| Formula | Symmetry | Functional | Density of states N(E) averaged over approximately E_F ± 0.2 eV [states/eV per atom] |
|---|---|---|---|
| Ag4Cu3Al | R3m | DFT-LDA | 0.288 |